Simulation summary

We ran DFT (r2SCAN) on an interstitial helium atom (Heᵢ) in AlSc (Pm3̄m) (most stable site, He next to 2 Sc) and found that its shortest He-Sc distance is 1.84 Å and its distance of He from the nearest ideal Sc site is 1.69 Å.